Simulation summary

formula & case & functional & remark & result \\
\hline
adsorbate-free Mo(110) & surface Mo atom (bonded to 10 Mo, and to Cl of the adsorbate; level with the adsorbate-free surface's top heavy atom; one of 4 alike) beside intact adsorbed HfCp2Cl2, surface coverage 0.89 nm⁻² & RPBE ΔSCF on r2SCAN+rVV10 geometries & its lab check passed, but had no case like this; at best metastable, as a reacted form is lower & binding energy of the Mo 3d5/2 photoemission line (zero at the Fermi level, calibrated using one measured line) 227.67 eV; molybdenum 3d5/2 core-electron binding energy shift (ΔCEBE) from the same level in the substrate -0.22 eV \\
dehydrated amorphous SiO$_{2}$ surface exposing strained silicon atoms and bearing 1.4 free OH groups per square nanometer & Br atom (bonded to Hf; one of 4 alike) of intact adsorbed HfBr4, surface coverage 0.69 nm⁻² & r2SCAN on r2SCAN+rVV10 geometries & one small patch, and a learned potential made the glass; the surface is metastable, as it has a lower form; at best metastable, as a reacted form is lower & net Bader charge of the bromine atom in the ground state -0.58 e; Bader charge on Br in the core-hole state, including the charge of the hole 0.12 e; gain in QTAIM electron population of the adsorbate due to the core hole (exaggerates the charge transfer) 0.08; range of initial-state Br 3d5/2 core-level shifts among like atoms (max − min) 0.18 eV \\